At the r²SCAN level, Ba$_{2}$HfS$_{2}$Te$_{2}$ [I4/mmm, no. 139] shows a crystal density of 5.835 g cm⁻³, a mean nearest-neighbour (NN) spacing of 2.878 Å, a unit-cell parameter a of 5.010 Å, a length of lattice vector c of 17.52 Å and an average nearest-neighbor distance at the 4-coordinate Hf site of 2.505 Å.
According to WC, CsLiGeF6 [P312] has a CBM effective mass of 0.72 m0.
According to r2SCAN+rVV10, AsScSeTe$_{2}$ [R-3m, no. 166] has a crystal density of 5.522 g cm⁻³, a mean nearest-neighbour (NN) spacing of 2.808 Å, a unit-cell parameter a of 3.988 Å, a length of lattice vector c of 59.47 Å and an average nearest-neighbor distance at the 6-coordinate As site of 2.840 Å.
According to BEEF-vdW, Ti2CuAl [Pmmm] has a formation energy of -0.22 eV atom⁻¹.
At the r²SCAN level, BaAuZn$_{2}$Ga [Imm2, no. 44] (at 2 gigapascals) shows a unit-cell parameter a of 4.626 Å, a b lattice parameter of 4.670 Å, a length of lattice vector c of 10.05 Å, a crystal density of 8.181 g cm⁻³, a mean nearest-neighbour (NN) spacing of 2.758 Å and an average nearest-neighbor distance at the 4-coordinate Au site of 2.622 Å.
According to SG4, LaHfRh$_{2}$ [P4/mmm, no. 123] has a cell volume per atom of 19.2 A^3/atom.
At the TM level, Cu$_{2}$NiPbO$_{4}$ [P2/m, no. 10] (remark: not the ground state; doubtful: it includes the strain energy of another functional's geometry) shows a formation energy of -0.69 eV atom⁻¹.
According to HSE, TiTaMo$_{6}$ [Amm2, no. 38] has an incompressibility of 255 GPa.
According to DD-RSH-CAM, CaMnSi2O6 [R-3] has a computed electronic band gap of 5.95 eV.
According to HSE, Ta$_{3}$C$_{2}$ [P-3m1, no. 164] has a cell volume per atom of 12.7 A^3/atom.
According to r²SCAN, WS [I41md] (on the lattice of NbS) has a computed electronic band gap of 0.00 eV.
According to r²SCAN, Sc4Au3In [R-3m] (at 1.5 GPa) has a cell volume per atom of 19.8 A^3/atom.